Computed values

r²SCAN gives a (010)-oriented InLiSiO<sub>4</sub> surface (space group Pnma) (remark: may be polar) a surface energy of 1.47 J/m2.
r²SCAN predicts that a (103)-oriented CaSrOBrCl surface (space group C2/m) has a surface energy of 0.42 J/m2.